{"compound": "Ca2AuAg", "space_group": "#225", "system": "neutral vacancy on the silver sublattice (V_Ag), supercell of 32 atoms", "method": "MS0", "density of states within about 0.4 eV of the Fermi level [states/eV per atom]": 0.606}